Relaxed structures from a DFT study of Cu on Ga's site at the perfect screw dislocation in GaAs (F-43m)

They can include metastable forms and reference structures, such as a clean host or a free molecule. Learned potentials proposed many of the starting structures, and made any amorphous part.

The defect in the dipole's cell (As288CuGa287, charge +2), relaxed in r2SCAN:
576
Lattice="21.2493 -19.6576 2.0034 20.655 19.6576 -2.0062 0 0 16.0337" pbc="T T T"
Ga 30.106 10.235 -0.995
As 27.774 9.468 -0.782
Ga 13.836 6.884 -0.666
As 13.841 9.339 -0.735
As 25.453 6.195 -0.567
Ga 16.152 10.178 -0.59
Ga 23.115 10.269 -0.575
As 16.151 12.636 -0.554
Ga 25.428 13.56 -0.61
As 18.503 6.127 -0.499
Ga 20.809 6.973 -0.487
As 20.804 9.426 -0.531
As 23.111 12.723 -0.514
Ga 18.461 13.478 -0.472
Ga 18.529 3.676 -0.35
As 18.439 15.932 -0.325
Ga 20.741 16.787 -0.3
Ga 16.425 0.381 -0.035
Ga 23.209 0.447 0.004
Ga 40.748 0.407 0.018
As 20.668 19.235 -0.036
As 27.79 -0.396 0.083
Ga 5.794 0.48 0.11
As 25.707 -3.653 0.439
Ga 14.122 -2.955 0.386
As 5.691 2.919 0.386
Ga 36.001 3.625 0.399
Ga 28.038 -2.858 0.574
As 33.677 2.766 0.559
Ga 8.006 3.688 0.626
As 11.854 -3.884 0.691
As 8.01 6.154 0.745
Ga 11.812 -6.298 0.764
As 30.4 -6.959 0.882
Ga 31.291 6.96 0.876
As 10.335 9.391 1.004
As 31.291 9.413 0.956
As 9.46 -6.971 1.104
Ga 10.329 6.928 1.077
Ga 32.711 -6.164 1.221
As 28.947 6.235 1.164
Ga 12.665 10.162 1.222
As 32.694 -3.673 1.331
As 12.725 2.781 1.339
Ga 28.902 3.809 1.28
Ga 26.606 10.293 1.264
As 26.614 12.748 1.346
As 15.014 6.09 1.384
Ga 24.282 7.013 1.447
As 17.32 9.381 1.431
As 24.289 9.464 1.411
Ga 14.979 13.449 1.436
Ga 7.043 -2.769 1.521
Ga 15.026 3.632 1.53
As 21.977 6.165 1.526
Ga 17.325 6.925 1.482
Ga 19.631 10.222 1.476
As 19.622 12.676 1.526
Ga 21.932 13.519 1.517
As 4.74 -3.64 1.575
Ga 35.034 -2.929 1.584
As 26.629 2.922 1.593
As 10.715 -0.571 1.662
As 19.698 2.854 1.691
Ga 21.992 3.713 1.674
As 21.899 15.97 1.676
As 34.915 -0.483 1.908
Ga 12.947 0.367 1.925
As 17.491 -0.454 2.04
As 24.394 -0.389 2.031
Ga 2.292 0.439 1.999
Ga 19.774 0.408 1.996
Ga 37.242 0.382 1.999
As 6.962 -0.336 2.094
Ga 26.673 0.494 2.081
As 20.018 -16.803 2.279
Ga 22.322 -15.951 2.301
As 22.195 -3.689 2.313
Ga 17.566 -2.904 2.288
As 22.289 -13.498 2.442
As 15.267 -3.752 2.409
Ga 24.492 -2.837 2.374
As 37.18 2.822 2.357
Ga 4.54 3.727 2.408
Ga 17.637 -12.736 2.479
Ga 24.6 -12.666 2.522
As 17.622 -10.28 2.536
Ga 19.937 -9.442 2.494
As 19.921 -6.986 2.451
Ga 15.279 -6.204 2.539
Ga 22.23 -6.146 2.465
As 15.317 -13.574 2.568
As 24.593 -10.207 2.559
As 26.907 -6.912 2.637
Ga 10.613 -2.916 2.611
Ga 12.968 -9.473 2.744
Ga 26.906 -9.371 2.698
As 29.265 -3.622 2.699
As 9.177 3.008 2.729
Ga 32.438 3.651 2.7
As 12.968 -7.026 2.765
Ga 29.233 -6.102 2.825
As 32.488 6.11 2.799
Ga 30.111 10.254 3.014
Ga 9.079 0.603 3.071
As 30.151 2.864 3.083
As 11.522 6.103 3.149
As 33.92 -7.042 3.213
Ga 8.289 -6.099 3.174
Ga 11.524 3.635 3.24
Ga 27.766 7.035 3.214
As 27.779 9.48 3.232
Ga 13.838 6.912 3.346
As 13.83 9.375 3.278
As 8.316 -3.632 3.355
Ga 31.576 -2.878 3.395
As 25.457 6.205 3.437
Ga 16.148 10.19 3.418
Ga 23.113 10.262 3.434
Ga 25.426 13.548 3.397
As 18.496 6.117 3.51
Ga 20.803 6.965 3.522
As 20.802 9.419 3.478
As 16.141 12.648 3.453
As 23.11 12.714 3.493
Ga 18.453 13.486 3.538
As 36.217 -3.751 3.574
Ga 3.547 -2.835 3.641
As 16.212 2.81 3.595
Ga 25.448 3.757 3.583
Ga 38.522 -2.903 3.696
As 23.16 2.893 3.695
Ga 18.517 3.662 3.659
As 18.425 15.942 3.686
Ga 20.729 16.793 3.714
As 38.465 -0.451 3.944
Cu 29.848 0.74 3.891
As 3.391 -0.397 3.986
As 20.95 -0.424 4.015
Ga 16.259 0.373 3.984
Ga 23.22 0.445 3.984
Ga 40.76 0.406 3.995
As 20.642 19.242 3.989
As 13.935 -0.484 4.079
As 27.851 -0.355 4.104
Ga 5.658 0.436 4.074
Ga 33.925 0.359 4.053
As 23.486 -16.772 4.283
Ga 18.84 -15.992 4.311
As 18.733 -3.726 4.307
Ga 21.029 -2.873 4.286
As 31.694 -0.537 4.332
Ga 18.76 -6.179 4.449
As 25.665 -3.67 4.434
Ga 14.078 -2.927 4.394
As 5.713 2.904 4.396
Ga 36.01 3.652 4.42
As 18.806 -13.539 4.462
As 25.763 -13.477 4.534
Ga 21.119 -12.699 4.454
As 21.102 -10.244 4.501
Ga 23.415 -9.411 4.546
As 16.453 -7.018 4.528
As 23.397 -6.956 4.495
Ga 27.945 -2.784 4.526
Ga 14.155 -12.75 4.618
Ga 16.462 -9.47 4.557
Ga 25.707 -6.125 4.594
As 33.711 2.79 4.558
Ga 28.076 -12.663 4.71
As 14.15 -10.303 4.696
As 28.075 -10.21 4.723
As 11.744 -3.662 4.678
Ga 8 3.827 4.687
Ga 11.76 -6.145 4.765
As 7.989 6.249 4.768
As 30.409 -6.98 4.881
Ga 31.285 6.953 4.854
Ga 30.4 -9.438 4.956
As 10.337 9.406 5.012
As 31.29 9.407 4.958
As 9.451 -6.945 5.121
Ga 28.943 3.748 5.095
Ga 10.333 6.946 5.084
Ga 32.762 -6.317 5.212
As 28.951 6.196 5.16
As 32.81 -3.9 5.291
Ga 12.664 10.171 5.266
Ga 26.601 10.285 5.277
As 12.719 2.731 5.378
As 15.009 6.072 5.388
Ga 24.282 7.01 5.448
As 17.318 9.378 5.434
As 24.285 9.46 5.421
As 26.601 12.736 5.362
Ga 7.062 -2.813 5.496
Ga 15.023 3.608 5.547
As 21.977 6.163 5.534
Ga 17.32 6.919 5.49
Ga 19.631 10.221 5.481
As 19.626 12.678 5.529
Ga 14.981 13.441 5.46
Ga 21.939 13.523 5.522
As 4.748 -3.658 5.577
Ga 35.075 -2.96 5.601
As 26.642 2.929 5.573
Ga 9.044 0.55 5.675
As 19.696 2.853 5.697
Ga 21.988 3.711 5.675
As 21.911 15.977 5.677
As 35.17 -0.503 5.931
Ga 26.567 0.483 5.934
As 17.5 -0.46 5.987
As 6.835 -0.394 6.024
Ga 2.285 0.439 6.045
Ga 19.779 0.406 5.969
Ga 37.41 0.386 6.018
As 24.326 -0.398 6.054
Ga 12.85 0.326 6.141
As 20.014 -16.805 6.281
Ga 22.318 -15.959 6.304
As 22.192 -3.691 6.332
Ga 17.559 -2.907 6.283
As 22.289 -13.506 6.448
As 15.262 -3.759 6.39
Ga 24.49 -2.841 6.377
As 37.21 2.82 6.358
Ga 4.536 3.725 6.389
Ga 17.643 -12.725 6.49
Ga 24.6 -12.669 6.532
As 17.626 -10.272 6.55
Ga 19.939 -9.438 6.506
As 19.922 -6.983 6.466
Ga 15.278 -6.211 6.533
Ga 22.23 -6.146 6.476
As 15.328 -13.556 6.586
As 24.586 -10.215 6.565
As 26.892 -6.945 6.633
As 29.21 -3.691 6.631
Ga 32.511 3.654 6.649
Ga 12.964 -9.475 6.714
Ga 26.904 -9.403 6.7
As 12.96 -7.024 6.711
As 9.172 2.862 6.66
Ga 29.213 -6.15 6.817
Ga 10.611 -3.018 6.825
As 31.767 -0.679 6.827
As 32.468 6.111 6.796
Ga 30.105 10.233 7.019
As 10.697 -0.594 7.088
As 30.12 2.997 7.115
Ga 8.268 -6.109 7.196
Ga 31.543 -3.094 7.181
Ga 29.802 0.629 7.224
Ga 11.479 3.633 7.215
As 11.507 6.096 7.151
Ga 27.77 7.006 7.203
As 27.778 9.453 7.237
As 33.914 -7.031 7.281
As 13.842 9.337 7.283
As 8.273 -3.654 7.396
As 25.455 6.2 7.443
Ga 13.836 6.882 7.352
Ga 16.153 10.176 7.427
Ga 23.115 10.269 7.442
Ga 25.428 13.56 7.409
As 18.503 6.127 7.519
Ga 20.809 6.973 7.528
As 20.804 9.426 7.487
As 16.153 12.633 7.463
As 23.112 12.723 7.504
Ga 18.462 13.476 7.545
As 36.218 -3.76 7.612
Ga 3.562 -2.825 7.642
As 16.235 2.816 7.612
Ga 25.449 3.755 7.553
Ga 38.52 -2.907 7.721
As 23.159 2.894 7.7
Ga 18.528 3.676 7.668
As 18.441 15.931 7.692
Ga 20.743 16.786 7.718
Ga 33.861 0.354 7.858
As 38.468 -0.458 8.018
As 3.49 -0.382 7.999
As 20.908 -0.419 8.036
As 27.792 -0.4 8.024
Ga 16.426 0.381 7.985
Ga 40.75 0.407 8.038
Ga 23.184 0.45 8.009
As 20.671 19.235 7.983
As 14.187 -0.506 8.065
Ga 5.795 0.48 8.127
As 23.479 -16.769 8.293
Ga 18.855 -15.98 8.322
As 18.717 -3.721 8.316
Ga 21.015 -2.869 8.295
As 25.699 -3.658 8.44
Ga 14.122 -2.956 8.404
As 5.691 2.919 8.403
Ga 36.008 3.625 8.41
As 18.817 -13.531 8.469
As 25.766 -13.477 8.545
Ga 21.128 -12.693 8.461
As 21.111 -10.239 8.509
As 16.438 -7.013 8.539
As 23.41 -6.947 8.503
Ga 18.749 -6.176 8.458
Ga 28.021 -2.845 8.533
As 33.681 2.756 8.543
Ga 14.143 -12.735 8.622
Ga 16.451 -9.467 8.566
Ga 23.423 -9.405 8.555
Ga 25.725 -6.121 8.597
Ga 8.006 3.688 8.643
As 14.127 -10.278 8.703
As 28.075 -10.192 8.749
As 11.853 -3.885 8.709
Ga 28.073 -12.643 8.755
Ga 11.812 -6.299 8.781
As 8.01 6.154 8.762
As 30.402 -6.961 8.888
Ga 31.296 6.948 8.869
Ga 30.408 -9.43 8.971
As 10.335 9.39 9.02
As 31.29 9.402 8.97
As 9.46 -6.972 9.123
Ga 10.329 6.927 9.094
Ga 32.715 -6.176 9.233
Ga 28.889 3.765 9.185
As 28.957 6.201 9.174
Ga 12.666 10.158 9.241
As 32.701 -3.682 9.321
Ga 26.609 10.287 9.277
As 12.725 2.781 9.357
As 15.014 6.089 9.402
As 17.32 9.38 9.448
As 24.29 9.463 9.428
As 26.615 12.743 9.363
Ga 7.043 -2.769 9.539
Ga 15.026 3.631 9.549
As 21.978 6.166 9.543
Ga 17.325 6.924 9.499
Ga 24.283 7.011 9.456
Ga 19.631 10.221 9.493
As 19.623 12.675 9.544
Ga 14.982 13.443 9.454
Ga 21.933 13.518 9.534
As 4.741 -3.64 9.593
Ga 35.037 -2.933 9.606
As 26.615 2.944 9.582
As 10.714 -0.572 9.68
As 19.7 2.854 9.709
Ga 21.994 3.716 9.684
As 21.9 15.969 9.693
As 34.908 -0.481 9.921
Ga 12.946 0.366 9.943
As 24.39 -0.392 10.037
Ga 2.294 0.439 10.017
Ga 19.772 0.41 10.021
Ga 37.244 0.38 10.017
Ga 26.643 0.524 9.961
As 17.49 -0.454 10.062
As 6.962 -0.335 10.11
As 20.019 -16.802 10.294
Ga 22.323 -15.951 10.318
As 22.201 -3.687 10.331
Ga 17.566 -2.905 10.308
As 15.267 -3.754 10.427
Ga 24.502 -2.841 10.379
As 37.185 2.822 10.369
Ga 4.54 3.727 10.425
As 22.289 -13.498 10.459
Ga 17.638 -12.735 10.494
Ga 24.601 -12.666 10.539
Ga 19.938 -9.441 10.511
As 19.924 -6.984 10.468
Ga 22.234 -6.145 10.48
As 15.317 -13.575 10.579
As 17.623 -10.28 10.552
As 24.593 -10.207 10.575
As 26.905 -6.914 10.65
Ga 15.278 -6.207 10.556
Ga 10.613 -2.917 10.628
Ga 26.906 -9.375 10.715
As 29.244 -3.641 10.689
As 9.177 3.008 10.746
Ga 32.537 3.641 10.677
Ga 12.967 -9.479 10.758
As 12.967 -7.031 10.782
Ga 29.235 -6.13 10.838
As 32.481 6.099 10.806
Ga 30.113 10.247 11.026
Ga 9.079 0.603 11.089
As 30.148 3.002 11.144
As 33.922 -7.044 11.23
Ga 8.289 -6.101 11.191
As 11.522 6.102 11.166
Ga 27.767 7.019 11.216
As 27.782 9.467 11.245
Ga 11.524 3.634 11.258
As 13.83 9.374 11.296
As 8.315 -3.633 11.373
Ga 31.548 -2.999 11.385
Ga 13.838 6.912 11.364
Ga 16.149 10.188 11.435
Ga 25.425 13.549 11.411
As 18.496 6.117 11.528
As 25.457 6.204 11.454
Ga 20.803 6.965 11.539
As 20.802 9.419 11.495
Ga 23.113 10.26 11.45
As 16.143 12.646 11.471
As 23.11 12.713 11.51
As 36.221 -3.755 11.59
As 16.213 2.81 11.613
Ga 25.445 3.761 11.593
Ga 18.455 13.485 11.555
Ga 38.528 -2.905 11.713
Ga 3.548 -2.834 11.658
As 23.163 2.894 11.711
Ga 18.518 3.663 11.676
As 18.427 15.941 11.703
Ga 20.731 16.793 11.73
Ga 29.862 0.745 11.834
As 38.465 -0.452 11.961
As 3.392 -0.396 12.003
As 20.968 -0.421 12.036
Ga 16.257 0.373 12.004
Ga 40.762 0.407 12.013
Ga 23.241 0.45 12.005
As 20.644 19.241 12.005
As 13.934 -0.485 12.096
As 27.777 -0.386 12.059
Ga 5.659 0.436 12.09
Ga 33.973 0.414 12.062
As 23.487 -16.771 12.299
Ga 18.846 -15.99 12.326
As 18.739 -3.725 12.325
Ga 21.037 -2.872 12.305
Ga 14.077 -2.928 12.412
As 31.763 -0.617 12.403
As 5.713 2.904 12.413
Ga 36.038 3.658 12.436
As 18.808 -13.537 12.477
Ga 21.122 -12.695 12.471
As 21.106 -10.239 12.518
As 16.453 -7.02 12.545
As 23.406 -6.946 12.512
Ga 18.762 -6.179 12.466
As 25.68 -3.653 12.455
As 25.764 -13.477 12.551
Ga 14.16 -12.759 12.63
Ga 16.461 -9.474 12.573
Ga 23.421 -9.406 12.563
Ga 25.72 -6.12 12.613
Ga 27.996 -2.86 12.579
As 33.722 2.812 12.592
Ga 28.077 -12.664 12.728
As 14.146 -10.31 12.712
As 28.075 -10.21 12.741
As 11.744 -3.665 12.695
Ga 8 3.827 12.704
Ga 11.759 -6.148 12.781
As 7.989 6.249 12.785
As 30.409 -6.983 12.901
Ga 31.301 6.951 12.879
Ga 30.401 -9.444 12.974
As 10.337 9.406 13.032
As 31.291 9.405 12.973
As 9.451 -6.95 13.137
Ga 10.333 6.945 13.101
Ga 32.763 -6.324 13.229
Ga 28.889 3.798 13.239
As 28.955 6.225 13.188
As 32.808 -3.896 13.319
Ga 12.663 10.174 13.282
Ga 26.6 10.284 13.287
As 12.719 2.731 13.394
As 15.009 6.072 13.405
As 24.286 9.457 13.438
As 26.6 12.735 13.374
Ga 7.062 -2.813 13.512
Ga 17.32 6.919 13.507
Ga 24.282 7.007 13.471
As 17.319 9.378 13.452
Ga 19.631 10.221 13.499
As 19.627 12.678 13.546
Ga 14.981 13.442 13.475
Ga 21.939 13.523 13.538
As 4.748 -3.657 13.594
Ga 35.086 -2.96 13.614
As 26.619 2.937 13.609
Ga 15.023 3.608 13.563
As 21.977 6.162 13.551
Ga 9.043 0.55 13.692
As 19.7 2.853 13.714
Ga 21.993 3.711 13.697
As 21.912 15.978 13.693
As 17.505 -0.459 14.003
As 35.156 -0.5 13.951
As 6.835 -0.394 14.041
Ga 19.786 0.406 13.987
Ga 37.409 0.388 14.032
Ga 26.62 0.51 14.028
As 24.373 -0.395 14.071
Ga 2.286 0.439 14.061
Ga 12.848 0.326 14.158
As 20.015 -16.805 14.298
Ga 22.32 -15.958 14.32
Ga 17.56 -2.906 14.299
As 15.263 -3.76 14.406
As 22.204 -3.685 14.35
Ga 24.507 -2.843 14.412
As 37.212 2.82 14.381
Ga 4.536 3.725 14.406
As 22.29 -13.504 14.465
Ga 17.647 -12.722 14.507
Ga 24.601 -12.669 14.549
Ga 19.942 -9.435 14.523
As 19.927 -6.98 14.482
Ga 15.279 -6.212 14.55
Ga 22.237 -6.142 14.495
As 15.33 -13.552 14.604
As 17.628 -10.27 14.567
As 24.587 -10.214 14.583
Ga 12.966 -9.476 14.731
Ga 26.905 -9.404 14.719
As 12.961 -7.025 14.728
As 26.892 -6.943 14.656
As 29.216 -3.695 14.686
As 9.172 2.863 14.677
Ga 32.516 3.67 14.704
Ga 29.216 -6.163 14.843
Ga 10.61 -3.018 14.841
As 32.471 6.122 14.827
As 31.733 -0.656 14.902
As 10.696 -0.594 15.104
Ga 8.268 -6.11 15.211
Ga 31.551 -3.095 15.222
As 30.129 3.028 15.199
Ga 11.478 3.633 15.231
As 11.507 6.096 15.168
Ga 27.758 7.026 15.242
As 33.912 -7.026 15.302
As 8.272 -3.655 15.412
Ga 29.811 0.681 15.499
As 36.217 -3.76 15.628
As 16.236 2.816 15.627
Ga 25.448 3.75 15.63
Ga 38.52 -2.905 15.736
Ga 3.562 -2.824 15.658
As 23.158 2.89 15.722
Ga 33.881 0.383 15.89
As 38.465 -0.458 16.032
As 3.49 -0.382 16.015
As 20.924 -0.419 16.046
As 14.187 -0.506 16.079
As 23.479 -16.768 16.311
Ga 18.859 -15.98 16.339
As 18.719 -3.719 16.33
Ga 21.017 -2.868 16.312
As 18.817 -13.531 16.486
Ga 21.128 -12.693 16.478
As 21.111 -10.238 16.526
As 23.412 -6.946 16.522
Ga 18.751 -6.174 16.474
As 25.766 -13.477 16.562
Ga 14.149 -12.731 16.647
Ga 16.453 -9.465 16.584
Ga 23.424 -9.404 16.574
As 16.44 -7.011 16.555
Ga 25.727 -6.117 16.623
As 14.129 -10.275 16.721
Ga 28.073 -12.642 16.772
As 28.075 -10.191 16.767
Ga 30.407 -9.428 16.99
